CdBiS2Cl (C2/m), (100) surface, 12.7 Å film by GGA-PBEsol => surface energy 0.45 J/m2
Mg₂SrP₂O₈ (P3̄), (101̄1) facet, 11.8 Å film by SevenNet-0 (machine-learned potential) => surface energy 0.50 J/m2
Ru₄VGe₃ (I4/mmm), (100) facet, 8.4 Å film by GGA-PBEsol => surface energy 1.55 J/m2
CuNb₅ (P4/mmm), (110) facet, 4.7 Å film by r2SCAN+SOC (remark: doubtful: it includes the strain energy of another functional's geometry) => surface energy 2.26 J/m2
Sc3S2 (R-3c), (0001) surface, 11.7 Å film by LDA (remark: doubtful: it includes the strain energy of another functional's geometry) => surface energy 1.38 J/m2
Ni₂WTiSi₂ (P2₁/m), (010) facet, 9.0 Å film by HSE (remark: doubtful: it includes the strain energy of another functional's geometry) => surface energy 2.78 J/m2
ordered Hf₀.₂Ti₀.₈N (Immm), (010) facet, 6.4 Å film by r²SCAN => surface energy 1.51 J/m2
Cu₆Ag (Immm), (010) facet, 3.5 Å film by EAM (force field) => surface energy 1.32 J/m2